compound & symmetry & case & method & remark & result & experiment \\
\hline
tetragonal O4UY & P4/mmm, No. 123 & +0.8% biaxial strain in the (001) plane & MACE-MPA-0 (machine-learned potential) & - & energy relative to the unstrained cell 2.323 meV/atom; mean in-plane stress, positive in tension 3.567 GPa & - \\
rhombohedral Ge2MnTe4 & R-3m, No. 166 & - & PBEsol+DMFT & - & largest lasting moment of a d shell in the paramagnet 3.606 μB; largest instantaneous moment of a d shell 3.757 μB & - \\
tetragonal Al2BaHfO6 & I-42m, No. 121 & - & MACE-MPA-0 (machine-learned potential) & - & lowest optical phonon at the zone centre (negative if imaginary) -217.7 cm⁻¹ & - \\
rhombohedral SeTe7Zn8 & R3m, No. 160 & - & r2SCAN meta-GGA & - & hole mass (harmonic mean over directions) 0.259 m_e & - \\
tetragonal Cd5S4Se & I4/m, No. 87 & +2% uniaxial strain along [001], other dimensions held & MACE-MPA-0 (machine-learned potential) & - & energy relative to the unstrained cell 2.753 meV/atom; uniaxial stress, positive in tension 1.974 GPa & - \\
B-Ta2O5 & C2/c & -3% uniaxial strain along [100] & HSE06 hybrid DFT & - & longest distance from Ta to its first shell of neighbours 2.185 Å; mean transverse strain 0.835 % & - \\
hexagonal B6ScV2 & P6_3/mmc, No. 194 & - & HSE06 hybrid DFT & doubtful: it includes the strain energy of another functional's geometry & formation energy -0.85 eV/atom & - \\
trigonal Mg4S7SeZn4 & P3m1, No. 156 & - & HSE06 hybrid DFT & - & lattice constant a 3.941 Å; lattice constant c 25.83 Å; density 3.165 g/cm³; mean distance to the nearest neighbour 2.388 Å; shortest distance from Se to its first shell of neighbours 2.498 Å; longest distance from Se to its first shell of neighbours 2.569 Å & - \\
monoclinic Al3AsGa2Sb4 & Cm, No. 8 & +2% uniaxial strain along [010], other dimensions held & HSE06 hybrid DFT & - & calculated smallest direct gap 1.042 eV; energy relative to the unstrained cell 4.046 meV/atom; uniaxial stress, positive in tension 2.099 GPa & - \\
W2RuCu & P4/mmm & - & DFT (PBEsol) & - & density of states within about 0.2 eV of the Fermi level 0.601 states/eV per atom; mean Fermi velocity 4.751 10⁵ m/s; shear modulus (Hill average) 113.3 GPa; Young's modulus (Hill average) 301.0 GPa; elastic constant C11 370.7 GPa; elastic constant C12 288.8 GPa & - \\
tetragonal MoO6W & P4mm, No. 99 & -2% biaxial strain in the (001) plane & r2SCAN meta-GGA & - & energy relative to the unstrained cell 14.29 meV/atom; mean in-plane stress, positive in tension -7.779 GPa & - \\
Co2IrNi3Ga2 & P-4m2 & +0.75% biaxial strain in the (001) plane & r2SCAN meta-GGA & - & strain normal to the (001) plane -1.038 % & - \\
Pb3SnSe2Te2 & P4/mmm & -1.5% uniaxial strain along [110] & PET-OMat-S (machine-learned potential) & - & volume 31.8 Å³/atom & - \\
cubic AlCa2O6Ta & Fm-3m, No. 225 & - & DFT (PBEsol) & - & bulk modulus 189 GPa & - \\
rhombohedral PbTe2Zn & R3m, No. 160 & - & PET-OMat-S+D3(BJ) (machine-learned potential) & - & volume 33.8 Å³/atom & - \\
Lu2S3 & R-3m & - & DFT-LDA & - & onset of strong absorption (10 per μm) 2.755 eV; reflectance at 589 nm 25.09 %; refractive index at 589 nm 3.008; extinction coefficient at 589 nm 0.000; refractive index at 193 nm 2.023; extinction coefficient at 193 nm 1.797 & - \\
Cs2Ag2HfS4 & C222 & - & GW (G0W0 from HSE06) & - & calculated smallest direct gap 4.090 eV & - \\
triclinic C9H5N & P-1, No. 2 & +1.5% biaxial strain in the (010) plane & r2SCAN+rVV10 & - & energy relative to the unstrained cell 0.651 meV/atom; mean in-plane stress, positive in tension 0.636 GPa & - \\
Pu2Co & P-62m & +3.6% biaxial strain in the (0001) plane, other dimensions held & DFT (PBEsol) & doubtful & magnetic moment 3.56 μB/atom & - \\
monoclinic Pb4S3Se3Sn2 & Cm, No. 8 & -1.5% biaxial strain in the (100) plane, other dimensions held & r2SCANh+SOC & - & calculated band gap 0.39 eV & - \\
rhombohedral N9Sb & R-3, No. 148 & - & evGW0@r2SCAN & - & calculated band gap 5.26 eV & - \\
L12 FePd3 & Pm-3m & at 2.5 GPa & r2SCAN-L & - & density of states within about 0.2 eV of the Fermi level 0.778 states/eV per atom; spin polarisation near the Fermi level -55.02 %; largest spin moment on one atom 3.315 μB & FePd3 (Cu3Au type, Pm-3m) at ambient pressure: ordered moment = 2.73 μB (for Fe, 300 K, neutron diffraction and magnetization) \\
orthorhombic BiTiZr2 & Cmcm, No. 63 & -1.5% uniaxial strain along [001] & DFT (PBEsol) & - & density of states within about 0.2 eV of the Fermi level 1.106 states/eV per atom; energy relative to the unstrained cell 0.995 meV/atom; uniaxial stress, positive in tension -0.777 GPa & - \\
orthorhombic F5FrKMn & Pmmm, No. 47 & +3.6% shear strain between [001] and [100] & AK13 & - & magnetic moment 0.00 μB/atom & - \\